r2SCAN run on Cd3Se2S (space group Cc) (remark: without LO-TO splitting) finished: maximum zone-center phonon frequency (no LO-TO splitting) = 272 cm-1
r2SCANh run on LiSr2InB4O10 (space group P21/c) (remark: without LO-TO splitting) finished: maximum zone-center phonon frequency (no LO-TO splitting) = 1447 cm-1
r2SCAN+U+rVV10 run on rhombohedral bismuth iron oxide (remark: without LO-TO splitting) finished: maximum zone-center phonon frequency (no LO-TO splitting) = 663 cm-1 [lab value: highest zone-centre phonon = 598.84 cm⁻¹ (R3c, E mode, highest Raman-active mode)]
r2SCAN+U run on CaLaFeSbO6 (space group P21) (remark: without LO-TO splitting) finished: maximum zone-center phonon frequency (no LO-TO splitting) = 696 cm-1
r2SCANh run on CaIn2O4 (space group P21/c) (remark: without LO-TO splitting) finished: maximum zone-center phonon frequency (no LO-TO splitting) = 703 cm-1
r2SCAN run on Ga3BN4 (space group Pmn21) (remark: without LO-TO splitting) finished: maximum zone-center phonon frequency (no LO-TO splitting) = 851 cm-1
B3LYP run on chalcopyrite AgAlS2 (space group I-42d) (remark: without LO-TO splitting) finished: maximum zone-center phonon frequency (no LO-TO splitting) = 419 cm-1
HSEsol run on InAl3Te4 (space group Cm) (remark: without LO-TO splitting) finished: maximum zone-center phonon frequency (no LO-TO splitting) = 440 cm-1
HSE06 run on ZnAlSbTe (space group Pmn21) (remark: without LO-TO splitting) finished: maximum zone-center phonon frequency (no LO-TO splitting) = 338 cm-1
r2SCAN run on ordered Mg0.4Cd0.6Se (space group Cmc21) (remark: without LO-TO splitting) finished: maximum zone-center phonon frequency (no LO-TO splitting) = 294 cm-1
PBE0 run on K2Cd2Ge2O7 (space group P-31m) (remark: without LO-TO splitting) finished: maximum zone-center phonon frequency (no LO-TO splitting) = 894 cm-1
HSE06 run on tricalcium uranate (space group R-3) (remark: without LO-TO splitting) finished: maximum zone-center phonon frequency (no LO-TO splitting) = 754 cm-1
r2SCANh run on zinc beryllium telluride ZnBeTe2 (space group I-42d) (remark: without LO-TO splitting) finished: maximum zone-center phonon frequency (no LO-TO splitting) = 468 cm-1
r2SCAN+rVV10 run on zinc indium selenide (space group I-4) (remark: without LO-TO splitting) finished: maximum zone-center phonon frequency (no LO-TO splitting) = 220 cm-1
r2SCANh run on ordered Hg0.5Cd0.5O (space group C2/m) (remark: without LO-TO splitting) finished: maximum zone-center phonon frequency (no LO-TO splitting) = 660 cm-1
r2SCAN run on cubic pyrochlore cadmium niobate (remark: without LO-TO splitting) finished: maximum zone-center phonon frequency (no LO-TO splitting) = 889 cm-1
HSEsol run on Al4SnS8 (space group R3m) (remark: without LO-TO splitting) finished: maximum zone-center phonon frequency (no LO-TO splitting) = 473 cm-1
HSE06 run on Sr3W2O9 (space group C2/c) (remark: without LO-TO splitting) finished: maximum zone-center phonon frequency (no LO-TO splitting) = 917 cm-1
r2SCAN run on silver cadmium aluminum telluride AgCdAlTe3 (space group I-42d) (remark: without LO-TO splitting) finished: maximum zone-center phonon frequency (no LO-TO splitting) = 318 cm-1
HSE06 run on ordered InAs0.5P0.5 (space group P-4m2) (remark: without LO-TO splitting) finished: maximum zone-center phonon frequency (no LO-TO splitting) = 302 cm-1
r2SCAN+U run on strontium vanadium oxide Sr4V4O11 (space group Cmmm) (remark: relaxed again into space group C2/m; without LO-TO splitting) finished: maximum zone-center phonon frequency (no LO-TO splitting) = 791 cm-1
r2SCANh run on barium metatantalate (space group Pbam) (remark: without LO-TO splitting) finished: maximum zone-center phonon frequency (no LO-TO splitting) = 852 cm-1
r2SCAN run on Na2SrAl4Si4O16 (space group Iba2) (remark: without LO-TO splitting) finished: maximum zone-center phonon frequency (no LO-TO splitting) = 1123 cm-1
r2SCAN run on zinc diazide (space group C2) (remark: without LO-TO splitting) finished: maximum zone-center phonon frequency (no LO-TO splitting) = 2230 cm-1